First-principles data

crystal	space group	case	method	remark	result	experimental value
rhombohedral ordered Sn0.25Ge0.75 (11-20) surface	R-3	film 10.3 angstroms in thickness	PET-OMat-S (machine-learned potential)	-	surface energy γ 0.53 J m-2	-
monoclinic Pd5Se (100) surface	C2/m	film 3.8 angstroms in thickness	r2SCAN meta-GGA	-	surface energy γ 1.53 J m-2	-
tetragonal CdO	I4/m	-	DFT-LDA	doubtful: it includes the strain energy of another functional's geometry	heat of formation -1.07 eV atom⁻¹	CdO (monteponite, Fm-3m): formation enthalpy -61.7 kcal/mol (298 K)
tetragonal Zr3Pd2Al	P4/mmm	Ta substitutional on Zr (TaZr) (next to 4 Al, 4 Pd and 4 Zr), substitution level 1/12	HSE06 hybrid DFT	-	D(E) averaged from about 0.4 eV below to about 0.4 eV above EF 0.708 states/eV per atom	-